Simulation summary

GGA-PBEsol run on GaAlB₃N₅ (R3m, #160), (0001) biaxial strain, ε = +1.5% (remark: without LO-TO splitting) finished: highest Γ-point phonon frequency = 1209 cm-1
GGA-PBEsol run on CsCaIrH₆ (F4̄3m, #216) (remark: doubtful: the cell is unstable against strain in DFT) finished: c11 = 55.64 GPa, c12 = 23.50 GPa